Relaxed structures from a DFT study of an adlayer of NH2 on Al-terminated Ni2Al3(10-11)

They can include metastable forms and reference structures, such as a clean host or a free molecule. Learned potentials proposed many of the starting structures, and made any amorphous part.

A slab (Al60H24N12Ni30), relaxed in rev-vdW-DF2 with the first 50 atoms held:
126
Lattice="11.7163 0 0 -5.5533 10.3166 0 0 0 25" pbc="T T F"
Al 5.361 1.13 6
Al 1.908 3.193 6
Al -1.546 5.256 6
Al 6.716 7.32 6
Al 3.262 9.383 6
Al 2.685 0.572 6.107
Al 8.154 1.882 6.054
Al -0.769 2.635 6.107
Al 4.7 3.946 6.054
Al 7.493 4.698 6.107
Al 1.246 6.009 6.054
Al 4.039 6.762 6.107
Al -2.208 8.072 6.054
Al 0.585 8.825 6.107
Al 6.055 10.136 6.054
Ni 9.837 0.777 7.418
Ni 6.383 2.841 7.418
Ni 2.929 4.904 7.418
Ni -0.524 6.967 7.418
Ni -3.978 9.031 7.418
Ni 7.162 0.221 7.528
Ni 3.708 2.284 7.528
Ni 0.254 4.348 7.528
Ni -3.2 6.411 7.528
Ni 5.063 8.474 7.528
Al 2.598 0.427 8.839
Al -0.856 2.49 8.839
Al 7.407 4.553 8.839
Al 3.953 6.617 8.839
Al 0.499 8.68 8.839
Al 5.391 1.179 8.892
Al 8.184 1.932 8.946
Al 1.937 3.243 8.892
Al 4.73 3.995 8.946
Al -1.517 5.306 8.892
Al 1.276 6.059 8.946
Al 6.746 7.369 8.892
Al -2.178 8.122 8.946
Al 3.292 9.433 8.892
Al 6.085 10.185 8.946
Ni 7.074 0.074 10.257
Ni 3.62 2.138 10.257
Ni 0.166 4.201 10.257
Ni -3.287 6.264 10.257
Ni 4.975 8.328 10.257
Ni 0.945 1.582 10.366
Ni 9.207 3.645 10.366
Ni 5.753 5.708 10.366
Ni 2.299 7.771 10.366
Ni -1.155 9.835 10.366
Al 2.006 3.326 11.649
Al 2.611 0.482 11.694
Al 8.104 1.792 11.68
Al 4.677 3.841 11.741
Al 7.429 4.58 11.737
Al -1.472 5.343 11.724
Al 1.188 5.911 11.673
Al 6.778 7.463 11.706
Al -2.255 7.974 11.678
Al 0.488 8.688 11.666
Al 3.338 9.5 11.689
Al 6.001 10.052 11.707
Al 5.428 1.224 11.829
Al -0.818 2.552 11.783
Al 4.001 6.678 11.752
Ni 9.11 3.458 13.146
Ni 2.21 7.622 13.08
Ni -1.28 9.72 13.13
Ni 9.9 0.839 13.248
Ni 0.864 1.442 13.175
Ni 2.993 5.018 13.237
Ni 5.675 5.606 13.187
Ni -0.47 7.022 13.23
Ni -3.884 9.138 13.158
Ni 6.467 2.934 13.266
Al 1.856 3.284 14.232
Al -1.592 5.269 14.347
Al 0.579 8.793 14.347
Al 3.263 9.395 14.315
Al 6.88 7.324 14.352
Al 2.619 0.493 14.548
Al 5.404 1.08 14.596
Al 8.119 1.797 14.629
Al 7.495 4.676 14.618
Al 1.204 5.987 14.611
Al -2.216 7.939 14.621
Al 4.025 6.677 14.7
Al 6.013 10.126 14.746
Al -0.784 2.558 14.774
Al 4.641 3.96 14.764
N 4.829 2.406 15.924
N -1.082 4.169 15.896
N 3.532 8.264 15.874
N 6.403 8.49 15.869
N 0.387 9.918 15.882
N 4.459 5.398 16.136
N -0.524 1.147 16.152
H 2.655 7.854 16.258
H -4.449 8.829 16.319
N 2.495 0.489 16.428
H -0.399 9.492 16.415
N 8.078 1.78 16.515
H 4.044 2.112 16.517
H 5.674 2.474 16.515
H -1.935 4.073 16.473
H -0.316 4.52 16.483
N 7.588 4.796 16.51
N 1.241 6.306 16.466
N -1.917 8.018 16.507
H 1.137 10.179 16.527
H 10.286 1.051 16.628
H 5.366 5.559 16.599
H 5.793 8.179 16.633
H 4.094 8.558 16.679
H 0.191 1.277 16.875
H 2.14 1.304 16.933
H 3.754 5.25 16.866
H 7.887 5.68 16.928
H 0.511 6.864 16.916
H -1.619 7.119 16.898
H 3.232 0.062 16.994
H 8.195 2.652 17.035
H 8.352 0.998 17.112
H -2.64 8.376 17.137
H 6.994 4.302 17.179
H 1.655 5.689 17.166

A slab (Al60H24N12Ni30), relaxed in rev-vdW-DF2 with the first 50 atoms held:
126
Lattice="11.7163 0 0 -5.5533 10.3166 0 0 0 25" pbc="T T F"
Al 5.361 1.13 6
Al 1.908 3.193 6
Al -1.546 5.256 6
Al 6.716 7.32 6
Al 3.262 9.383 6
Al 2.685 0.572 6.107
Al 8.154 1.882 6.054
Al -0.769 2.635 6.107
Al 4.7 3.946 6.054
Al 7.493 4.698 6.107
Al 1.246 6.009 6.054
Al 4.039 6.762 6.107
Al -2.208 8.072 6.054
Al 0.585 8.825 6.107
Al 6.055 10.136 6.054
Ni 9.837 0.777 7.418
Ni 6.383 2.841 7.418
Ni 2.929 4.904 7.418
Ni -0.524 6.967 7.418
Ni -3.978 9.031 7.418
Ni 7.162 0.221 7.528
Ni 3.708 2.284 7.528
Ni 0.254 4.348 7.528
Ni -3.2 6.411 7.528
Ni 5.063 8.474 7.528
Al 2.598 0.427 8.839
Al -0.856 2.49 8.839
Al 7.407 4.553 8.839
Al 3.953 6.617 8.839
Al 0.499 8.68 8.839
Al 5.391 1.179 8.892
Al 8.184 1.932 8.946
Al 1.937 3.243 8.892
Al 4.73 3.995 8.946
Al -1.517 5.306 8.892
Al 1.276 6.059 8.946
Al 6.746 7.369 8.892
Al -2.178 8.122 8.946
Al 3.292 9.433 8.892
Al 6.085 10.185 8.946
Ni 7.074 0.074 10.257
Ni 3.62 2.138 10.257
Ni 0.166 4.201 10.257
Ni -3.287 6.264 10.257
Ni 4.975 8.328 10.257
Ni 0.945 1.582 10.366
Ni 9.207 3.645 10.366
Ni 5.753 5.708 10.366
Ni 2.299 7.771 10.366
Ni -1.155 9.835 10.366
Al -2.235 7.973 11.625
Al 2.61 0.481 11.694
Al 8.114 1.8 11.692
Al 1.987 3.323 11.662
Al 4.663 3.836 11.735
Al 7.418 4.568 11.734
Al 1.192 5.908 11.652
Al 6.783 7.463 11.678
Al 0.498 8.693 11.668
Al 3.335 9.497 11.691
Al 5.989 10.057 11.689
Al 5.436 1.234 11.803
Al -0.822 2.549 11.793
Al -1.494 5.327 11.809
Al 3.995 6.673 11.754
Ni 2.2 7.614 13.085
Ni -3.916 9.135 13.139
Ni -1.27 9.729 13.112
Ni 0.863 1.421 13.174
Ni 9.111 3.495 13.192
Ni 2.983 4.996 13.23
Ni 5.653 5.581 13.181
Ni -0.438 6.989 13.196
Ni 9.897 0.83 13.251
Ni 6.462 2.922 13.27
Al 1.964 3.185 14.256
Al 6.798 7.32 14.316
Al 3.254 9.38 14.317
Al -2.268 7.945 14.369
Al 0.547 8.773 14.368
Al 2.636 0.454 14.582
Al 5.406 1.095 14.559
Al 8.133 1.789 14.638
Al 7.463 4.646 14.619
Al -1.58 5.346 14.594
Al 1.215 5.946 14.594
Al 4.002 6.657 14.701
Al 6.017 10.067 14.722
Al -0.753 2.488 14.765
Al 4.633 3.924 14.789
N -1.001 4.043 15.93
N 3.531 8.254 15.883
N 6.416 8.431 15.884
N 0.392 9.92 15.896
N 4.84 2.365 15.959
N -2.042 6.915 15.985
N -0.431 1.086 16.144
N 4.449 5.382 16.137
H 2.669 7.844 16.287
H -4.442 8.815 16.316
N 2.586 0.148 16.454
N 8.109 1.695 16.529
H 4.056 2.059 16.546
H -1.834 3.902 16.526
H -0.223 4.351 16.526
N 7.514 4.647 16.531
N 1.329 6.15 16.473
H -1.18 7.065 16.524
H -0.437 9.789 16.489
H 1.162 10.242 16.494
H 5.683 2.403 16.557
H 5.358 5.537 16.595
H 10.439 0.978 16.715
H -2.802 6.769 16.655
H 5.808 8.131 16.653
H 4.115 8.543 16.674
H 0.359 1.225 16.782
H 3.747 5.256 16.872
H -2.438 9.713 16.902
H 8.511 0.913 17.049
H 0.695 6.716 17.04
H 8.223 2.547 17.084
H 6.887 4.028 17.051
H 1.734 5.438 17.084
H 7.559 5.517 17.064
H 2.398 0.856 17.168

A slab (Al60H24N12Ni30), relaxed in rev-vdW-DF2 with the first 50 atoms held:
126
Lattice="11.7163 0 0 -5.5533 10.3166 0 0 0 25" pbc="T T F"
Al 5.361 1.13 6
Al 1.908 3.193 6
Al -1.546 5.256 6
Al 6.716 7.32 6
Al 3.262 9.383 6
Al 2.685 0.572 6.107
Al 8.154 1.882 6.054
Al -0.769 2.635 6.107
Al 4.7 3.946 6.054
Al 7.493 4.698 6.107
Al 1.246 6.009 6.054
Al 4.039 6.762 6.107
Al -2.208 8.072 6.054
Al 0.585 8.825 6.107
Al 6.055 10.136 6.054
Ni 9.837 0.777 7.418
Ni 6.383 2.841 7.418
Ni 2.929 4.904 7.418
Ni -0.524 6.967 7.418
Ni -3.978 9.031 7.418
Ni 7.162 0.221 7.528
Ni 3.708 2.284 7.528
Ni 0.254 4.348 7.528
Ni -3.2 6.411 7.528
Ni 5.063 8.474 7.528
Al 2.598 0.427 8.839
Al -0.856 2.49 8.839
Al 7.407 4.553 8.839
Al 3.953 6.617 8.839
Al 0.499 8.68 8.839
Al 5.391 1.179 8.892
Al 8.184 1.932 8.946
Al 1.937 3.243 8.892
Al 4.73 3.995 8.946
Al -1.517 5.306 8.892
Al 1.276 6.059 8.946
Al 6.746 7.369 8.892
Al -2.178 8.122 8.946
Al 3.292 9.433 8.892
Al 6.085 10.185 8.946
Ni 7.074 0.074 10.257
Ni 3.62 2.138 10.257
Ni 0.166 4.201 10.257
Ni -3.287 6.264 10.257
Ni 4.975 8.328 10.257
Ni 0.945 1.582 10.366
Ni 9.207 3.645 10.366
Ni 5.753 5.708 10.366
Ni 2.299 7.771 10.366
Ni -1.155 9.835 10.366
Al 2 3.316 11.641
Al 2.583 0.443 11.696
Al 8.116 1.78 11.68
Al 4.663 3.817 11.708
Al 7.409 4.542 11.658
Al -1.482 5.372 11.706
Al 1.181 5.921 11.694
Al 3.947 6.62 11.656
Al -2.26 7.986 11.678
Al 0.496 8.694 11.684
Al 5.989 10.029 11.73
Al 5.432 1.218 11.805
Al -0.814 2.529 11.776
Al 6.781 7.422 11.78
Al 3.322 9.495 11.751
Ni 9.143 3.502 13.107
Ni 5.674 5.579 13.081
Ni -1.279 9.76 13.122
Ni 0.85 1.409 13.173
Ni 6.445 2.91 13.238
Ni 2.989 4.984 13.154
Ni 2.235 7.65 13.198
Ni -3.888 9.075 13.228
Ni 9.861 0.854 13.299
Ni -0.47 7.031 13.262
Al 1.749 3.342 14.208
Al 7.505 4.667 14.347
Al -1.389 5.171 14.342
Al 4.05 6.699 14.427
Al 0.552 8.834 14.365
Al 3.29 9.403 14.506
Al 2.59 0.504 14.561
Al 5.363 1.175 14.586
Al 8.116 1.891 14.626
Al 6.794 7.322 14.55
Al -2.178 8.028 14.597
Al 1.241 5.98 14.679
Al -0.777 2.557 14.791
Al 4.598 4.089 14.756
Al 5.999 10.174 14.777
N 7.514 5.877 15.844
N 4.747 2.533 15.907
N 6.145 8.57 15.907
N 0.377 10.038 15.854
N -1.214 4.139 15.976
N 4.291 5.631 16.064
N -0.492 1.209 16.194
H 8.382 6.186 16.305
N 2.488 0.524 16.442
H 5.278 8.421 16.443
N 3.236 9.045 16.358
H -0.417 9.678 16.41
N 8.173 2.103 16.509
H 3.94 2.231 16.466
H 5.551 2.617 16.545
H -2.052 3.829 16.491
N -1.951 7.935 16.463
H 1.203 10.128 16.457
H -0.493 4.427 16.645
H 3.389 5.631 16.572
H 6.838 5.66 16.585
N 1.365 6.16 16.562
H 6.908 8.806 16.559
H 10.351 1.148 16.729
H 4.999 5.947 16.736
H 2.771 8.216 16.739
H 0.272 1.328 16.866
H -1.294 7.263 16.865
H 3.165 0.001 17.001
H 2.199 1.347 16.975
H 7.602 2.817 16.968
H 0.914 6.947 17.035
H 8.202 1.297 17.138
H 3.658 9.579 17.12
H 1.296 5.351 17.182
H -2.621 8.22 17.18

A slab (Al60H26N13Ni30), relaxed in rev-vdW-DF2 with the first 50 atoms held:
129
Lattice="11.7163 0 0 -5.5533 10.3166 0 0 0 25" pbc="T T F"
Al 5.361 1.13 6
Al 1.908 3.193 6
Al -1.546 5.256 6
Al 6.716 7.32 6
Al 3.262 9.383 6
Al 2.685 0.572 6.107
Al 8.154 1.882 6.054
Al -0.769 2.635 6.107
Al 4.7 3.946 6.054
Al 7.493 4.698 6.107
Al 1.246 6.009 6.054
Al 4.039 6.762 6.107
Al -2.208 8.072 6.054
Al 0.585 8.825 6.107
Al 6.055 10.136 6.054
Ni 9.837 0.777 7.418
Ni 6.383 2.841 7.418
Ni 2.929 4.904 7.418
Ni -0.524 6.967 7.418
Ni -3.978 9.031 7.418
Ni 7.162 0.221 7.528
Ni 3.708 2.284 7.528
Ni 0.254 4.348 7.528
Ni -3.2 6.411 7.528
Ni 5.063 8.474 7.528
Al 2.598 0.427 8.839
Al -0.856 2.49 8.839
Al 7.407 4.553 8.839
Al 3.953 6.617 8.839
Al 0.499 8.68 8.839
Al 5.391 1.179 8.892
Al 8.184 1.932 8.946
Al 1.937 3.243 8.892
Al 4.73 3.995 8.946
Al -1.517 5.306 8.892
Al 1.276 6.059 8.946
Al 6.746 7.369 8.892
Al -2.178 8.122 8.946
Al 3.292 9.433 8.892
Al 6.085 10.185 8.946
Ni 7.074 0.074 10.257
Ni 3.62 2.138 10.257
Ni 0.166 4.201 10.257
Ni -3.287 6.264 10.257
Ni 4.975 8.328 10.257
Ni 0.945 1.582 10.366
Ni 9.207 3.645 10.366
Ni 5.753 5.708 10.366
Ni 2.299 7.771 10.366
Ni -1.155 9.835 10.366
Al 2.599 0.421 11.646
Al 4.661 3.874 11.63
Al 1.214 5.935 11.646
Al -2.284 7.989 11.621
Al 5.966 10.058 11.639
Al 8.108 1.78 11.727
Al 1.973 3.325 11.685
Al 7.423 4.566 11.715
Al -1.483 5.366 11.731
Al 0.511 8.684 11.698
Al 3.319 9.499 11.732
Al 5.424 1.23 11.781
Al -0.841 2.539 11.764
Al 4.01 6.712 11.823
Al 6.77 7.396 11.798
Ni 0.854 1.43 13.075
Ni 2.193 7.694 13.138
Ni -1.196 9.681 13.117
Ni 6.45 2.887 13.202
Ni 9.131 3.543 13.216
Ni 3.007 5.009 13.185
Ni 5.691 5.51 13.157
Ni -0.533 7.009 13.222
Ni -4.01 9.15 13.152
Ni 9.889 0.816 13.259
Al 2.7 0.601 14.345
Al 1.878 3.219 14.308
Al -2.371 7.98 14.341
Al 4.557 3.631 14.401
Al 1.23 5.936 14.44
Al 3.287 9.356 14.442
Al -1.472 5.258 14.505
Al 5.336 1.083 14.587
Al 7.364 4.575 14.601
Al 6.563 7.333 14.557
Al 0.45 8.644 14.596
Al 6.096 10.132 14.62
Al -0.796 2.549 14.662
Al 8.27 1.852 14.755
Al 3.822 6.015 15.271
N -3.515 7.514 15.818
N 6.788 1.24 15.898
N 0.725 3.1 15.876
N 3.753 0.825 15.963
N 5.18 7.191 15.983
N 9.635 2.236 16.148
N 4.396 4.364 16.224
N 2.083 6.17 16.212
H 4.731 8.066 16.317
N 3.256 9.333 16.324
H 0.398 3.897 16.438
N -1.334 5.405 16.381
H -3.12 6.774 16.415
H -3.786 8.323 16.394
N 0.185 0.026 16.497
H 7.11 0.455 16.478
H 6.528 2.017 16.521
H 0.804 2.271 16.485
N 7.273 4.525 16.507
N 0.247 8.519 16.489
H -1.587 10.298 16.514
H 3.57 1.601 16.608
H 1.682 7.039 16.61
H 10.046 1.482 16.714
H 5.33 4.381 16.68
H 9.574 3.061 16.752
H -0.67 6.046 16.817
H 5.589 6.724 16.804
H -0.616 8.062 16.799
H 1.14 0.091 16.861
H 3.705 3.951 16.856
H 1.953 5.433 16.914
H 2.644 8.738 16.886
H 3.618 10.084 16.912
H 7.761 3.78 17.008
H -1.915 4.979 17.103
H 7.412 5.375 17.056
H 0.408 9.304 17.123
H 5.811 9.785 17.165

A slab (Al60H26N13Ni30), relaxed in rev-vdW-DF2 with the first 50 atoms held:
129
Lattice="11.7163 0 0 -5.5533 10.3166 0 0 0 25" pbc="T T F"
Al 5.361 1.13 6
Al 1.908 3.193 6
Al -1.546 5.256 6
Al 6.716 7.32 6
Al 3.262 9.383 6
Al 2.685 0.572 6.107
Al 8.154 1.882 6.054
Al -0.769 2.635 6.107
Al 4.7 3.946 6.054
Al 7.493 4.698 6.107
Al 1.246 6.009 6.054
Al 4.039 6.762 6.107
Al -2.208 8.072 6.054
Al 0.585 8.825 6.107
Al 6.055 10.136 6.054
Ni 9.837 0.777 7.418
Ni 6.383 2.841 7.418
Ni 2.929 4.904 7.418
Ni -0.524 6.967 7.418
Ni -3.978 9.031 7.418
Ni 7.162 0.221 7.528
Ni 3.708 2.284 7.528
Ni 0.254 4.348 7.528
Ni -3.2 6.411 7.528
Ni 5.063 8.474 7.528
Al 2.598 0.427 8.839
Al -0.856 2.49 8.839
Al 7.407 4.553 8.839
Al 3.953 6.617 8.839
Al 0.499 8.68 8.839
Al 5.391 1.179 8.892
Al 8.184 1.932 8.946
Al 1.937 3.243 8.892
Al 4.73 3.995 8.946
Al -1.517 5.306 8.892
Al 1.276 6.059 8.946
Al 6.746 7.369 8.892
Al -2.178 8.122 8.946
Al 3.292 9.433 8.892
Al 6.085 10.185 8.946
Ni 7.074 0.074 10.257
Ni 3.62 2.138 10.257
Ni 0.166 4.201 10.257
Ni -3.287 6.264 10.257
Ni 4.975 8.328 10.257
Ni 0.945 1.582 10.366
Ni 9.207 3.645 10.366
Ni 5.753 5.708 10.366
Ni 2.299 7.771 10.366
Ni -1.155 9.835 10.366
Al 4.644 3.891 11.627
Al 1.196 5.932 11.634
Al 2.611 0.45 11.71
Al 5.458 1.26 11.676
Al 8.125 1.793 11.706
Al 1.967 3.312 11.688
Al 7.433 4.588 11.707
Al -1.479 5.379 11.732
Al -2.286 7.99 11.722
Al 0.519 8.716 11.741
Al 3.316 9.507 11.681
Al 5.995 10.049 11.661
Al -0.825 2.559 11.786
Al 4.021 6.704 11.817
Al 6.781 7.414 11.818
Ni 0.829 1.414 13.111
Ni 6.461 2.914 13.149
Ni 2.205 7.633 13.063
Ni 9.861 0.842 13.237
Ni 9.129 3.552 13.226
Ni 2.968 5.005 13.189
Ni 5.683 5.497 13.161
Ni -0.522 7.047 13.246
Ni -3.942 9.174 13.231
Ni -1.204 9.701 13.158
Al 5.399 1.138 14.315
Al 1.783 3.251 14.287
Al 3.32 9.319 14.265
Al 4.484 3.571 14.378
Al 1.205 5.986 14.447
Al -1.503 5.285 14.487
Al 6.542 7.316 14.548
Al 2.708 0.683 14.55
Al 7.349 4.568 14.594
Al 6.029 10.072 14.615
Al 8.15 1.831 14.728
Al -0.874 2.484 14.726
Al -2.167 8.122 14.73
Al 0.568 8.714 14.684
Al 3.801 5.99 15.228
N -3.647 7.498 15.837
N 6.518 1.381 15.915
N 0.632 3.105 15.864
N 2.232 9.145 15.891
N 5.104 7.176 16.003
N -0.793 8.595 16.133
N 9.495 2.126 16.158
N 4.38 4.342 16.19
H 6.269 2.293 16.32
N 2.026 6.076 16.26
H 2.506 8.271 16.345
H 1.005 2.337 16.448
H 0.278 3.874 16.449
N -1.397 5.299 16.369
H 4.903 8.115 16.358
H -4.002 8.278 16.419
N 2.742 0.805 16.457
N 7.24 4.487 16.502
H -3.338 6.741 16.459
N 6.105 10.044 16.513
H 5.322 4.354 16.628
H -1.031 9.497 16.57
H 2.265 9.861 16.625
H 6.518 0.712 16.694
H 9.801 1.291 16.672
H 9.443 2.893 16.838
H 3.713 3.901 16.831
H 1.94 5.195 16.78
H 5.513 6.68 16.808
H 3.464 1.4 16.871
H -0.815 5.957 16.886
H 1.734 6.803 16.924
H -0.678 7.917 16.896
H 0.638 0.324 16.97
H 7.715 3.748 17.023
H -2.123 4.939 16.991
H 2.601 0.006 17.08
H 7.269 5.324 17.087
H 5.292 9.984 17.131

A slab (Al60H26N13Ni30), relaxed in rev-vdW-DF2 with the first 50 atoms held:
129
Lattice="11.7163 0 0 -5.5533 10.3166 0 0 0 25" pbc="T T F"
Al 5.361 1.13 6
Al 1.908 3.193 6
Al -1.546 5.256 6
Al 6.716 7.32 6
Al 3.262 9.383 6
Al 2.685 0.572 6.107
Al 8.154 1.882 6.054
Al -0.769 2.635 6.107
Al 4.7 3.946 6.054
Al 7.493 4.698 6.107
Al 1.246 6.009 6.054
Al 4.039 6.762 6.107
Al -2.208 8.072 6.054
Al 0.585 8.825 6.107
Al 6.055 10.136 6.054
Ni 9.837 0.777 7.418
Ni 6.383 2.841 7.418
Ni 2.929 4.904 7.418
Ni -0.524 6.967 7.418
Ni -3.978 9.031 7.418
Ni 7.162 0.221 7.528
Ni 3.708 2.284 7.528
Ni 0.254 4.348 7.528
Ni -3.2 6.411 7.528
Ni 5.063 8.474 7.528
Al 2.598 0.427 8.839
Al -0.856 2.49 8.839
Al 7.407 4.553 8.839
Al 3.953 6.617 8.839
Al 0.499 8.68 8.839
Al 5.391 1.179 8.892
Al 8.184 1.932 8.946
Al 1.937 3.243 8.892
Al 4.73 3.995 8.946
Al -1.517 5.306 8.892
Al 1.276 6.059 8.946
Al 6.746 7.369 8.892
Al -2.178 8.122 8.946
Al 3.292 9.433 8.892
Al 6.085 10.185 8.946
Ni 7.074 0.074 10.257
Ni 3.62 2.138 10.257
Ni 0.166 4.201 10.257
Ni -3.287 6.264 10.257
Ni 4.975 8.328 10.257
Ni 0.945 1.582 10.366
Ni 9.207 3.645 10.366
Ni 5.753 5.708 10.366
Ni 2.299 7.771 10.366
Ni -1.155 9.835 10.366
Al 4.675 3.837 11.641
Al 1.225 5.901 11.622
Al -2.264 8.008 11.649
Al 6.024 10.065 11.635
Al 5.433 1.233 11.726
Al 8.076 1.814 11.711
Al -0.839 2.529 11.707
Al -1.476 5.367 11.727
Al 3.965 6.644 11.695
Al 6.796 7.43 11.704
Al 0.513 8.688 11.709
Al 3.332 9.528 11.683
Al 2.655 0.519 11.84
Al 1.952 3.276 11.816
Al 7.438 4.606 11.78
Ni 5.637 5.558 13.099
Ni -1.164 9.683 13.121
Ni 9.853 0.896 13.153
Ni 0.793 1.425 13.166
Ni 6.407 2.887 13.243
Ni 9.151 3.534 13.211
Ni 3.062 4.946 13.152
Ni -0.492 6.977 13.223
Ni 2.194 7.644 13.153
Ni -3.945 9.139 13.205
Al 1.228 5.798 14.331
Al 6.723 7.286 14.33
Al 3.173 9.463 14.328
Al 5.364 1.095 14.421
Al -2.268 8.036 14.445
Al 5.778 9.809 14.416
Al -1.58 5.319 14.504
Al 4.03 6.841 14.53
Al -0.812 2.472 14.591
Al 2.006 3.053 14.585
Al 4.691 3.932 14.601
Al 0.491 8.591 14.618
Al 7.422 4.601 14.673
Al 8.087 1.947 14.759
Al 2.063 0.001 15.304
N 1.393 4.576 15.812
N 8.293 0.294 15.862
N 7.201 6.199 15.876
N 2.533 1.74 15.987
N 7.766 3.309 16.15
N -2.501 8.864 16.222
N -5.213 10.063 16.231
N 5.351 1.027 16.294
H 3.531 1.723 16.279
H 9.131 0.393 16.45
H 0.557 4.563 16.412
H 2.214 4.845 16.376
N -1.536 5.507 16.375
H 8.06 6.283 16.438
N 3.761 6.898 16.41
H 7.474 0.176 16.47
N -0.824 2.369 16.493
N 4.817 4.128 16.468
H 6.431 5.879 16.483
N 0.469 8.356 16.506
H -0.076 0.595 16.664
H 6.884 3.334 16.684
H 2.897 7.376 16.683
H -1.564 8.947 16.651
H 5.176 0.172 16.825
H 1.982 1.918 16.836
H 8.505 3.646 16.774
H 4.342 4.978 16.812
H -1.258 6.381 16.823
H 0.467 7.371 16.789
H 5.844 1.692 16.889
H -3.097 8.375 16.899
H 6.411 9.265 16.866
H 10.01 2.426 17.006
H 4.506 7.291 16.992
H -0.126 2.856 17.058
H 4.578 3.353 17.088
H -1.612 4.777 17.082
H 1.151 8.818 17.112

A slab (Al60H26N13Ni30), relaxed in rev-vdW-DF2 with the first 50 atoms held:
129
Lattice="11.7163 0 0 -5.5533 10.3166 0 0 0 25" pbc="T T F"
Al 5.361 1.13 6
Al 1.908 3.193 6
Al -1.546 5.256 6
Al 6.716 7.32 6
Al 3.262 9.383 6
Al 2.685 0.572 6.107
Al 8.154 1.882 6.054
Al -0.769 2.635 6.107
Al 4.7 3.946 6.054
Al 7.493 4.698 6.107
Al 1.246 6.009 6.054
Al 4.039 6.762 6.107
Al -2.208 8.072 6.054
Al 0.585 8.825 6.107
Al 6.055 10.136 6.054
Ni 9.837 0.777 7.418
Ni 6.383 2.841 7.418
Ni 2.929 4.904 7.418
Ni -0.524 6.967 7.418
Ni -3.978 9.031 7.418
Ni 7.162 0.221 7.528
Ni 3.708 2.284 7.528
Ni 0.254 4.348 7.528
Ni -3.2 6.411 7.528
Ni 5.063 8.474 7.528
Al 2.598 0.427 8.839
Al -0.856 2.49 8.839
Al 7.407 4.553 8.839
Al 3.953 6.617 8.839
Al 0.499 8.68 8.839
Al 5.391 1.179 8.892
Al 8.184 1.932 8.946
Al 1.937 3.243 8.892
Al 4.73 3.995 8.946
Al -1.517 5.306 8.892
Al 1.276 6.059 8.946
Al 6.746 7.369 8.892
Al -2.178 8.122 8.946
Al 3.292 9.433 8.892
Al 6.085 10.185 8.946
Ni 7.074 0.074 10.257
Ni 3.62 2.138 10.257
Ni 0.166 4.201 10.257
Ni -3.287 6.264 10.257
Ni 4.975 8.328 10.257
Ni 0.945 1.582 10.366
Ni 9.207 3.645 10.366
Ni 5.753 5.708 10.366
Ni 2.299 7.771 10.366
Ni -1.155 9.835 10.366
Al 0.482 8.68 11.649
Al 2.611 0.477 11.697
Al 8.102 1.787 11.666
Al 1.986 3.311 11.742
Al 4.654 3.847 11.742
Al 7.423 4.573 11.719
Al -1.468 5.351 11.696
Al 1.209 5.899 11.668
Al 6.772 7.46 11.697
Al -2.257 7.971 11.662
Al 3.345 9.502 11.675
Al 6.009 10.059 11.71
Al 5.427 1.224 11.825
Al -0.813 2.551 11.785
Al 3.987 6.655 11.761
Ni 2.206 7.65 13.046
Ni 9.103 3.449 13.117
Ni -3.889 9.116 13.136
Ni -1.283 9.703 13.115
Ni 9.897 0.83 13.23
Ni 0.887 1.475 13.216
Ni 6.471 2.934 13.248
Ni 5.682 5.61 13.17
Ni -0.459 7.018 13.204
Ni 2.964 4.987 13.297
Al -1.542 5.231 14.295
Al 6.882 7.312 14.338
Al 0.573 8.812 14.336
Al 3.258 9.394 14.294
Al 1.907 3.251 14.48
Al 2.612 0.397 14.559
Al 5.365 1.092 14.59
Al 8.102 1.788 14.606
Al 7.535 4.681 14.584
Al 1.233 6.073 14.605
Al -2.21 7.887 14.597
Al 4.025 6.663 14.707
Al 6.011 10.077 14.704
Al -0.83 2.461 14.771
Al 4.716 4.01 14.754
N -1.049 4.118 15.828
N 4.806 2.439 15.892
N 3.535 8.272 15.852
N 6.404 8.452 15.856
N 0.38 9.943 15.867
N -0.504 1.06 16.153
N 4.545 5.43 16.16
H 2.631 7.914 16.226
H -4.467 8.841 16.309
N 2.506 0.292 16.431
N 1.891 3.26 16.368
H -1.92 4.069 16.387
H -0.28 4.433 16.431
N 1.162 6.49 16.435
H -0.39 9.524 16.422
N 8.07 1.777 16.493
H 3.971 2.307 16.479
H 5.638 2.473 16.503
N 7.667 4.795 16.476
N -1.917 7.874 16.486
H 1.133 10.226 16.5
H 5.465 5.609 16.588
H 5.791 8.138 16.616
H 10.347 0.923 16.689
H 4.096 8.567 16.657
H 0.277 1.079 16.819
H 2.07 4.156 16.822
H -1.625 6.951 16.822
H 0.377 7.025 16.815
H 2.407 1.193 16.907
H 1.139 2.819 16.902
H 3.89 5.228 16.925
H 7.955 5.687 16.885
H -2.302 10.095 16.907
H 8.215 2.651 17.006
H 8.394 1.002 17.074
H 7.064 4.311 17.144
H -2.656 8.179 17.125
H 1.701 6.115 17.217
